DFT results

- alpha-Al2O3 in R-3c, Ca on Al's site next to Hf on Al's site, charge -2, atom: Hf with 6 O at 2.03 to 2.20 Å and 1 Al at 2.57 Å, part of the defect: PBEsol ΔSCF on r²SCAN geometries (remark: such values missed their lab check, which had only other elements; the frozen core may make Hf's shifts 10 to 20% too large) core-level Hf 4f binding-energy shift (relative to Hf on Al's site at charge +1) -3.51 eV